[r2SCAN] Sb₂Te₃ in #166, 2D sheet, 2 layers thick: conduction band minimum below the vacuum level = 4.16 eV
[SevenNet-0 (machine-learned potential)] ilmenite-type ZnSiO₃ in #148: bulk elastic modulus = 180 GPa [expt.: bulk modulus = 216 GPa (ilmenite, static compression XRD)]